Computed values

InHg$_{5}$I [#44] by HSE06 -> calculated band gap with SOC 0.00 eV
MnSbO4 [Pbcn] by r2SCAN+U -> O 2p electron count per atom (filled states) 5.1, centroid of the occupied O 2p PDOS (E$_{VBM}$ = 0) -3.60 eV
Ru$_{2}$MgP$_{2}$ [#139] by r2SCAN -> real dielectric function ε$_{1}$(633 nm) 7.1, ε$_{2}$ at 633 nm 12
La10Y9S27 [C2/m] by r2SCAN -> mean La Bader volume 21.1 Å3, mean Y Bader volume 14.4 Å3, mean S Bader volume 28.3 Å3
Li$_{2}$CsTeI [#107] by r2SCAN+rVV10 -> average QTAIM charge of Cs 0.79 e, average QTAIM charge of Li 0.88 e, average QTAIM charge of Te -1.64 e, average QTAIM charge of I -0.91 e
beta-GaS [#194] by HSE06 -> calculated E$_{gap}$ 2.40 eV [experiment: band gap = 2.5 eV]
VTe2 [P-6m2] by r2SCAN+rVV10 -> V 3d electron count per atom (filled states) 3.9, E$_{F}$-referenced center of mass of the occupied V 3d partial DOS -1.81 eV, Te 5s electron count per atom (filled states) 1.9, E$_{F}$-referenced center of mass of the occupied Te 5s partial DOS -11.26 eV, Te 5p electron count per atom (filled states) 4.3, E$_{F}$-referenced center of mass of the occupied Te 5p partial DOS -2.90 eV
Ti2O3 [C2/m] by r2SCAN+U -> mean Ti Bader volume 8.3 Å3, mean O Bader volume 13.0 Å3